Computed values

[HSE06] silicon (Si), S_Si-Sn_Si, net spin 0 μB at charge +2 and 1 μB at charge +1 (remark: such energies were too low in their lab check): classical (Franck-Condon) emission energy for radiative electron capture at charge +2 = 0.50 eV, vertical optical transition energy for electron ionization at q = +1 = 0.56 eV, photon energy of vertical emission on hole capture at charge +1, if radiative = 0.57 eV, vertical optical transition energy for hole ionization at q = +2 = 0.64 eV
[r2SCAN] three-coordinated Si defect (2 × Si, 1 × O neighbors) near the interface of Si(001) with Al₂O₃, 0.6 Å into the Si from interface 1, the upper (001) face of Si against Al2O3, total charge 0, reaction: Si-H → H in one of that atom's back bonds (remark: one path at one site in one model; the same calculation in HSE06 missed its lab check): activation barrier in the forward direction = 1.98 eV, activation energy of the reverse reaction = 0.04 eV, reaction energy = 1.94 eV
[optB88-vdW//rev-vdW-DF2] reaction HiPr-amd* → iPr-amd* + H* on Si-terminated NiSi2(111), HiPr-amd: N,N'-diisopropylacetamidine, iPr-amd: N,N'-diisopropylacetamidinate (remark: not checked against measurements): surface reaction energy ΔE, each adsorbate in its own cell = -0.23 eV
[RPBE ΔSCF on r2SCAN+rVV10 geometries] bare Co(0001) surface, C atom (in C2H5; bonded to 2 H and C, and to 3 Co of the surface) of reacted AlEt3 (split into C4H10Al (on Co) and C2H5 (on Co)), coverage 1.19 per nm² (remark: its lab check passed, but had no case like this; other products may be lower): binding energy Eb of the carbon 1s level with respect to the Fermi energy after calibration to one experimental line = 284.22 eV